Simulation summary

When Re on Hf's site in monoclinic HfO2 (P21/c) is calculated with DD-RSH-CAM, the ZPL energy for electron capture by the +1 charge state is 3.41 eV, the E_rel (e⁻ capture at q = +1) is 1.83 eV, the average vibrational quantum for electron capture by a centre of charge +1 is 64 meV, the HR factor S, lower limit (e⁻ capture, charge state +1) is 28.5, the classical activation energy for non-radiative electron capture by a centre of charge +1 is 0.34 eV and the emission peak energy for radiative electron capture in charge state +1 is 1.58 eV.